DFT results

Si-O bond breaking by OH⁻(aq) in SiO2 modeled as a Si(OSiH3)(OH)2-OSiH3 cluster, 1 extra explicit H2O, 1 M etchant, associative mechanism / ωB97M-V/SMD//B3LYP-D4 (remark: this method missed its lab check; with so few waters the barrier may be far off) / gas-phase electronic contribution to the activation free energy at 25 °C: 19.8 kJ mol⁻¹ / implicit solvation term in ΔG‡ (25 °C): 27.1 kJ mol⁻¹ / ZPE contribution to ΔG‡ at 25 °C: -1.5 kJ mol⁻¹ / finite-temperature enthalpy correction to the Gibbs free energy barrier (without ZPVE) at 25 °C: -3.7 kJ mol⁻¹ / ΔG‡ − ΔH‡ at 25 °C (entropic term, −TΔS‡): 9.9 kJ mol⁻¹
aqueous oxidation of the Si-H bond of Si-H on the dimer of a nine-atom cage cut from Si(100) and capped with H (a cluster model of silicon) by peracetic acid with HF, 3 extra explicit H2O, preassociated etchant at 1 mol/L, concerted oxidation / ωB97M-V/SMD//B3LYP-D4 (remark: this method missed its lab check) / gas-phase electronic contribution to the activation free energy at 25 °C: 97.6 kJ mol⁻¹ / implicit solvation term in ΔG‡ (25 °C): -12.2 kJ mol⁻¹ / ZPE contribution to ΔG‡ at 25 °C: -7.6 kJ mol⁻¹ / finite-temperature enthalpy correction to the Gibbs free energy barrier (without ZPVE) at 25 °C: 1.6 kJ mol⁻¹ / ΔG‡ − ΔH‡ at 25 °C (entropic term, −TΔS‡): 54.0 kJ mol⁻¹
HF-facilitated water attack on cluster-modeled SiO2 (SiF3-OSi(OH)3) with Si-O bond rupture in an aqueous medium, with 3 extra explicit water molecules and 1 M etchant, via an associative route / ωB97M-V/SMD//B3LYP-D4 (remark: this method missed its lab check; another of the molecules may react from a side branch more easily) / gas-phase electronic contribution to the activation free energy at 25 °C: 58.4 kJ mol⁻¹ / implicit solvation term in ΔG‡ (25 °C): -98.7 kJ mol⁻¹ / ZPE contribution to ΔG‡ at 25 °C: 13.4 kJ mol⁻¹ / finite-temperature enthalpy correction to the Gibbs free energy barrier (without ZPVE) at 25 °C: -5.5 kJ mol⁻¹ / ΔG‡ − ΔH‡ at 25 °C (entropic term, −TΔS‡): 68.9 kJ mol⁻¹
Ge–Ge bond cleavage in GeH(OH)2-GeH3 (Ge cluster model) by H2O, assisted by H3PO4, in aqueous solution, 3 more waters included explicitly, 1 mol dm⁻³ etchant, proceeds directly with no adduct / ωB97M-V/SMD//B3LYP-D4 (remark: this method missed its lab check; ωB97M-V's barriers for Ge and SiGe are far above those from measured etch rates) / gas-phase electronic contribution to the activation free energy at 25 °C: 90.2 kJ mol⁻¹ / implicit solvation term in ΔG‡ (25 °C): 6.6 kJ mol⁻¹ / ZPE contribution to ΔG‡ at 25 °C: -0.2 kJ mol⁻¹ / finite-temperature enthalpy correction to the Gibbs free energy barrier (without ZPVE) at 25 °C: -2.1 kJ mol⁻¹ / ΔG‡ − ΔH‡ at 25 °C (entropic term, −TΔS‡): 57.9 kJ mol⁻¹
wet-etch step in which aqueous NH2O⁻ cleaves the Ge-H bond of the Ge cluster model GeH(GeH3)2-H, with 3 extra explicit water molecules and 1 M etchant, via an associative route / ωB97M-V/SMD//B3LYP-D4 (remark: this method missed its lab check; ωB97M-V's barriers for Ge and SiGe are far above those from measured etch rates) / gas-phase electronic contribution to the activation free energy at 25 °C: 37.8 kJ mol⁻¹ / implicit solvation term in ΔG‡ (25 °C): 39.4 kJ mol⁻¹ / ZPE contribution to ΔG‡ at 25 °C: -7.1 kJ mol⁻¹ / finite-temperature enthalpy correction to the Gibbs free energy barrier (without ZPVE) at 25 °C: 2.1 kJ mol⁻¹ / ΔG‡ − ΔH‡ at 25 °C (entropic term, −TΔS‡): 49.0 kJ mol⁻¹
the aqueous cleavage of the Si-C bond of SiF3-CH2SiH3 (a cluster model of SiC or SiCO) by H3PO4, 3 further explicit waters, etchant at 1 mol/L, associative path / ωB97M-V/SMD//B3LYP-D4 (remark: this method missed its lab check) / gas-phase electronic contribution to the activation free energy at 25 °C: 7.2 kJ mol⁻¹ / implicit solvation term in ΔG‡ (25 °C): 78.1 kJ mol⁻¹ / ZPE contribution to ΔG‡ at 25 °C: 1.2 kJ mol⁻¹ / finite-temperature enthalpy correction to the Gibbs free energy barrier (without ZPVE) at 25 °C: -4.7 kJ mol⁻¹ / ΔG‡ − ΔH‡ at 25 °C (entropic term, −TΔS‡): 67.6 kJ mol⁻¹
aqueous cleavage of the Si-Si bond of SiHF-Si on an edge of a ten-atom silicon cage capped with H, as on a (100) face (a cluster model of silicon), by F⁻ with NH4⁺, associative mechanism, 3 additional explicit waters, preformed etchant complex at 1 mol/L / ωB97M-V/SMD//B3LYP-D4 (remark: this method missed its lab check; B3LYP-D4 and ωB97M-V disagree, so the saddle may be misplaced) / gas-phase electronic contribution to the activation free energy at 25 °C: 45.5 kJ mol⁻¹ / implicit solvation term in ΔG‡ (25 °C): -46.6 kJ mol⁻¹ / ZPE contribution to ΔG‡ at 25 °C: -3.3 kJ mol⁻¹ / finite-temperature enthalpy correction to the Gibbs free energy barrier (without ZPVE) at 25 °C: -0.1 kJ mol⁻¹ / ΔG‡ − ΔH‡ at 25 °C (entropic term, −TΔS‡): 57.9 kJ mol⁻¹
HF-facilitated water attack on cluster-modeled SiO2 (Si(OH)2F-OSi(OH)3) with Si-O bond rupture in an aqueous medium, with 3 extra explicit water molecules and 1 M etchant, via an associative route / ωB97M-V/SMD//B3LYP-D4 (remark: this method missed its lab check) / gas-phase electronic contribution to the activation free energy at 25 °C: -10.8 kJ mol⁻¹ / implicit solvation term in ΔG‡ (25 °C): -11.6 kJ mol⁻¹ / ZPE contribution to ΔG‡ at 25 °C: 15.1 kJ mol⁻¹ / finite-temperature enthalpy correction to the Gibbs free energy barrier (without ZPVE) at 25 °C: -9.1 kJ mol⁻¹ / ΔG‡ − ΔH‡ at 25 °C (entropic term, −TΔS‡): 76.6 kJ mol⁻¹
Ge-Ge bond of Ge(GeH3)3-GeH3, a cluster model of Ge, cleaved in water by acid hydrolysis with H3O⁺, 3 more waters included explicitly, 1 mol dm⁻³ etchant, proceeds directly with no adduct / ωB97M-V/SMD//B3LYP-D4 (remark: this method missed its lab check; ωB97M-V's barriers for Ge and SiGe are far above those from measured etch rates) / gas-phase electronic contribution to the activation free energy at 25 °C: 125.6 kJ mol⁻¹ / implicit solvation term in ΔG‡ (25 °C): 16.4 kJ mol⁻¹ / ZPE contribution to ΔG‡ at 25 °C: -5.1 kJ mol⁻¹ / finite-temperature enthalpy correction to the Gibbs free energy barrier (without ZPVE) at 25 °C: 0.1 kJ mol⁻¹ / ΔG‡ − ΔH‡ at 25 °C (entropic term, −TΔS‡): 56.5 kJ mol⁻¹
the aqueous cleavage of the Si-Cl bond of Si(SiH3)3-Cl (a cluster model of silicon after a halogen's etch) by OH⁻, 1 further explicit water, etchant at 1 mol/L, direct path with no adduct / ωB97M-V/SMD//B3LYP-D4 (remark: this method missed its lab check; rough, as its top isn't a saddle; with so few waters the barrier may be far off) / gas-phase electronic contribution to the activation free energy at 25 °C: -84.8 kJ mol⁻¹ / implicit solvation term in ΔG‡ (25 °C): 64.9 kJ mol⁻¹ / ZPE contribution to ΔG‡ at 25 °C: 6.5 kJ mol⁻¹ / finite-temperature enthalpy correction to the Gibbs free energy barrier (without ZPVE) at 25 °C: 0.7 kJ mol⁻¹ / ΔG‡ − ΔH‡ at 25 °C (entropic term, −TΔS‡): 41.2 kJ mol⁻¹
the aqueous cleavage of the Ge-Si bond of Ge(SiH3)(OH)2-SiH3 (a cluster model of SiGe) by HF, no further explicit waters, etchant at 1 mol/L, direct path with no adduct / ωB97M-V/SMD//B3LYP-D4 (remark: this method missed its lab check; ωB97M-V's barriers for Ge and SiGe are far above those from measured etch rates) / gas-phase electronic contribution to the activation free energy at 25 °C: 180.5 kJ mol⁻¹ / implicit solvation term in ΔG‡ (25 °C): 6.1 kJ mol⁻¹ / ZPE contribution to ΔG‡ at 25 °C: -12.4 kJ mol⁻¹ / finite-temperature enthalpy correction to the Gibbs free energy barrier (without ZPVE) at 25 °C: -1.4 kJ mol⁻¹ / ΔG‡ − ΔH‡ at 25 °C (entropic term, −TΔS‡): 4.5 kJ mol⁻¹
Ge–Si bond cleavage in GeH(OH)2-SiH3 (SiGe cluster model) by HF2⁻ and NH4⁺ in aqueous solution, associative mechanism, 3 additional explicit waters, preformed etchant complex at 1 mol/L / ωB97M-V/SMD//B3LYP-D4 (remark: this method missed its lab check; ωB97M-V's barriers for Ge and SiGe are far above those from measured etch rates) / gas-phase electronic contribution to the activation free energy at 25 °C: 81.5 kJ mol⁻¹ / implicit solvation term in ΔG‡ (25 °C): 6.9 kJ mol⁻¹ / ZPE contribution to ΔG‡ at 25 °C: 7.0 kJ mol⁻¹ / finite-temperature enthalpy correction to the Gibbs free energy barrier (without ZPVE) at 25 °C: -2.8 kJ mol⁻¹ / ΔG‡ − ΔH‡ at 25 °C (entropic term, −TΔS‡): 58.0 kJ mol⁻¹
Si-Si bond oxidation by H2O2 in water (silicon cluster model Si(OH)3-SiH2OH), 1 M etchant, +3 explicit H2O, multi-step oxidation / ωB97M-V/SMD//B3LYP-D4 (remark: this method missed its lab check) / gas-phase electronic contribution to the activation free energy at 25 °C: -12.6 kJ mol⁻¹ / implicit solvation term in ΔG‡ (25 °C): 43.3 kJ mol⁻¹ / ZPE contribution to ΔG‡ at 25 °C: 9.4 kJ mol⁻¹ / finite-temperature enthalpy correction to the Gibbs free energy barrier (without ZPVE) at 25 °C: -3.0 kJ mol⁻¹ / ΔG‡ − ΔH‡ at 25 °C (entropic term, −TΔS‡): 59.4 kJ mol⁻¹
aqueous cleavage of the B-O bond of [BF3-OH]⁻ by HF with H3O⁺, 1 M pre-complexed etchant, +3 explicit H2O, direct reaction, no adduct formed / ωB97M-V/SMD//B3LYP-D4 (remark: this method missed its lab check) / gas-phase electronic contribution to the activation free energy at 25 °C: 77.7 kJ mol⁻¹ / implicit solvation term in ΔG‡ (25 °C): 17.6 kJ mol⁻¹ / ZPE contribution to ΔG‡ at 25 °C: -7.7 kJ mol⁻¹ / finite-temperature enthalpy correction to the Gibbs free energy barrier (without ZPVE) at 25 °C: 5.8 kJ mol⁻¹ / ΔG‡ − ΔH‡ at 25 °C (entropic term, −TΔS‡): -12.3 kJ mol⁻¹
aqueous oxidation of the Ge-Si bond of Ge(OH)-Si at a corner of a ten-atom cage cut from silicon and capped with H, as on a (111) face, with Si elsewhere (a cluster model of SiGe) by peracetic acid, 1 M etchant, +3 explicit H2O, multi-step oxidation / ωB97M-V/SMD//B3LYP-D4 (remark: this method missed its lab check; ωB97M-V's barriers for Ge and SiGe are far above those from measured etch rates) / gas-phase electronic contribution to the activation free energy at 25 °C: 3.9 kJ mol⁻¹ / implicit solvation term in ΔG‡ (25 °C): 10.9 kJ mol⁻¹ / ZPE contribution to ΔG‡ at 25 °C: 3.3 kJ mol⁻¹ / finite-temperature enthalpy correction to the Gibbs free energy barrier (without ZPVE) at 25 °C: -1.5 kJ mol⁻¹ / ΔG‡ − ΔH‡ at 25 °C (entropic term, −TΔS‡): 60.7 kJ mol⁻¹
Ti-O bond breaking by HF2⁻(aq) in TiO2 modeled as a Ti(OH)3-OTi(OH)3 cluster, 1 M etchant, 4 more waters treated explicitly, bond from the metal to the incoming group forms first / ωB97M-V/SMD//B3LYP-D4 (remark: this method missed its lab check; the metal has fewer neighbors than in many solids, so may react far more easily than its film; the metal may hold too few waters; ωB97M-V's barriers on metals are below measured ones; forms with a further bridge, which can be much lower, were left out) / gas-phase electronic contribution to the activation free energy at 25 °C: 164.9 kJ mol⁻¹ / implicit solvation term in ΔG‡ (25 °C): -124.9 kJ mol⁻¹ / ZPE contribution to ΔG‡ at 25 °C: -3.2 kJ mol⁻¹ / finite-temperature enthalpy correction to the Gibbs free energy barrier (without ZPVE) at 25 °C: -3.1 kJ mol⁻¹ / ΔG‡ − ΔH‡ at 25 °C (entropic term, −TΔS‡): 7.3 kJ mol⁻¹